Formula; System; Method; Remark; Energy change on moving the solute from a substitutional site in bulk CuAl2 to the most stable segregation site [eV]
germanium substituted for aluminum at the (112)[1-10] symmetrical tilt grain boundary in theta-CuAl2; one solute atom per 0.83 nm²; GGA-PBEsol; not checked against measurements; 0.07